AlF3(01-12)/ScTaO4(010) interface by r2SCAN+rVV10 with HSE06 band edges → valence-band offset (AlF3 minus ScTaO4) -2.92 eV, conduction-band offset (AlF3 minus ScTaO4) 2.04 eV
P-43m Cu3TaTe4(100) on C2/m Ga2O3(100) by r2SCAN+rVV10 with HSE06 band edges → valence-band offset (Cu3TaTe4 minus Ga2O3) 3.15 eV, conduction-band offset (Cu3TaTe4 minus Ga2O3) 0.61 eV